MACE-MPA-0 (machine-learned potential) run on MgHg3S2Te2 (space group R3m), -1% biaxial strain in the (0001) plane finished: lowest optical-branch frequency at the BZ center (negative for an imaginary mode) = 20.20 cm^-1
r2SCAN+rVV10 run on BaMnSn (space group P4/nmm) finished: a-axis lattice constant = 4.795 Å, unit-cell edge length c = 7.980 Å, ρ_calc = 5.629 g/cm3, mean nearest-neighbor separation = 3.086 Å
DFT-LDA run on Ca3GaN (space group Pm-3m) (remark: without LO-TO splitting) finished: highest Γ-point phonon frequency = 320 cm^-1
PET-OMat-S (machine-learned potential) run on Mg3ZrIr4 (space group Im-3m) finished: lowest optical-branch frequency at the BZ center (negative for an imaginary mode) = 73.07 cm^-1
r2SCAN meta-GGA run on Ti3Mo2 (space group R-3m), +2% biaxial strain in the (0001) plane, other dimensions held (remark: without LO-TO splitting) finished: highest Γ-point phonon frequency = 241 cm^-1
r2SCAN meta-GGA run on ordered In0.5Ga0.5P0.5As0.5 (space group P3m1) finished: ρ_calc = 4.971 g/cm3, mean nearest-neighbor separation = 2.438 Å, a-axis lattice constant = 4.080 Å, unit-cell edge length c = 6.729 Å, mean distance d_avg of the 4 nearest atoms from the As site = 2.528 Å
DSH run on Ca2GeI6 (space group R-3m), on the lattice of Sr2GeI6 (remark: doubtful: the k-mesh, or the interpolation on it, may be too coarse) finished: calculated bandgap = 3.84 eV
MACE-MPA-0 (machine-learned potential) run on monoclinic Cu2SiS3 (space group Cc), +1.8% shear strain between [010] and [100] finished: lowest optical-branch frequency at the BZ center (negative for an imaginary mode) = 59.28 cm^-1
PET-OMAD-S (machine-learned potential) run on Mg5Y (space group Cmmm), +2.4% shear strain between [001] and [100] finished: lowest optical-branch frequency at the BZ center (negative for an imaginary mode) = 135.2 cm^-1
HISS run on NbCuZn2 (space group P4/mmm) finished: volume per atom = 14.4 Å³ per atom
HSE06 hybrid DFT run on Ru2PdPtO8 (space group Immm) finished: calculated bandgap = 0.00 eV
r2SCAN meta-GGA run on La3CuO6 (space group P2/m) finished: a-axis lattice constant = 3.983 Å, lattice parameter b = 5.605 Å, unit-cell edge length c = 6.849 Å, ρ_calc = 6.439 g/cm3, mean nearest-neighbor separation = 2.100 Å, conventional unit cell angle β = 103.6 degrees